## monoclinic Ru2TiO6 (C2/m, no. 12), without spin polarization
DFT-r2SCAN results
formation enthalpy: -1.8 eV per atom

## orthorhombic CrOHCl2 (Fddd, no. 70)
r²SCAN+U results
calculated bandgap energy: 2.9 eV

## trigonal GaNi2MnSc2(10-11) surface (P-3m1, no. 164)
DFT-r2SCAN results
surface energy σ: 1.7 J m-2

## trigonal Bi2BaO6 (P-31m, no. 162)
DFT-r2SCAN results
D_calc: 6.86 g/cc
energy relative to the most stable decomposition products: -9 meV/atom
atomisation energy per atom: 4.10 eV per atom

## rhombohedral BiAu3Sr2Rb2(0001) surface (R-3m, no. 166)
r²SCAN+rVV10 results
surface energy σ: 0.4 J m-2

## cubic PtCr3 (Pm-3n, no. 223), double counting: fixed, bands: r2scan, kelvin: 600
r²SCAN+DMFT at 600 K with a fixed double counting results
relative DMFT spectral weight of the magnetic ions at the poorer gap edge (taken as 0 for no gap or a gap set by a wide band): 0.00 %

## TaWMn3Ge (P63mc)
DFT-r2SCAN results
remark: the magnetic order is undecided
maximum atomic magnetic moment μ_max: 2.09 μB
saturation magnetization: 0.00 T
magnitude of the spin polarisation P at the Fermi energy: 0.00 %
magnetic energy difference ΔE = E_other − E_FM (lowest-energy other order): -38 meV per magnetic atom

## RbSrSi2NH6F22 (P1)
DFT-r2SCAN results
D_calc: 2.60 g/cc
energy relative to the most stable decomposition products: 12 meV/atom
atomisation energy per atom: 3.84 eV per atom